In experiments on undoped Ga2S3 (Cc), the band gap is 3.4 eV.
Task: estimate the HSE03 result for As substituting for S (site 1 of 3) in hexagonal Ga2S3 (P61) (1 in 18).
Answer: theoretical widest band gap in the vicinity of the Fermi level 1.302 eV, total spin magnetic moment of the cell 1 Bohr magnetons and maximum local spin moment 0.376 Bohr magnetons

Measurements on undoped SiO2 (phase not stated) find a band gap of 9.0 eV (300 K).
Q: What does WC give for Fe_Si in cristobalite silicon(IV) oxide (No. 92) (dopant: Fe, 25%)?
A: The theoretical widest band gap in the vicinity of the Fermi level is 2.221 eV and the theoretical gap between the highest occupied and lowest unoccupied levels is 0.649 eV.

Q: What does r2SCAN give for Sb_Si in Ag2ZnSiO4 (No. 82) (on 1 of 4 sublattice sites)?
A: The theoretical widest band gap in the vicinity of the Fermi level is 0.409 eV and the theoretical gap between the highest occupied and lowest unoccupied levels is 0.000 eV.

Q: What does PBE0-1/3 give for O_F in BaPbF6 (barium hexafluoroplumbate(IV)) (No. 166) (dopant: O, 2.08%)?
A: The theoretical widest band gap in the vicinity of the Fermi level is 6.186 eV, the theoretical gap between the highest occupied and lowest unoccupied levels is 6.186 eV, the total spin magnetic moment of the cell is 1 Bohr magnetons and the maximum local spin moment is 0.916 Bohr magnetons.

Q: What does HSE06 give for P_S in NaHS (sodium sulfhydrate) (No. 160) (on 1 of 12 sublattice sites)?
A: The theoretical widest band gap in the vicinity of the Fermi level is 2.812 eV, the theoretical gap between the highest occupied and lowest unoccupied levels is 0.000 eV, the total spin magnetic moment of the cell is 1 Bohr magnetons and the maximum local spin moment is 0.370 Bohr magnetons.

Q: What does HSE06@PBE give for SnSi5C6 (No. 8)?
A: The theoretical widest band gap in the vicinity of the Fermi level is 2.875 eV and the theoretical gap between the highest occupied and lowest unoccupied levels is 2.875 eV.

As measured, YNbO4 (C2/c) has an optical gap of 4.3 eV (luminescence excitation spectrum).
Task: estimate the DD-RSH-CAM result for fergusonite yttrium orthoniobate (No. 15).
Answer: theoretical widest band gap in the vicinity of the Fermi level 6.503 eV and theoretical gap between the highest occupied and lowest unoccupied levels 6.503 eV

Task: estimate the PBEsol result for Au_Cd in ordered Cd0.25Zn0.75S0.25Te0.75 (No. 6) (on 1 of 4 sublattice sites).
Answer: theoretical widest band gap in the vicinity of the Fermi level 0.811 eV and theoretical gap between the highest occupied and lowest unoccupied levels 0.000 eV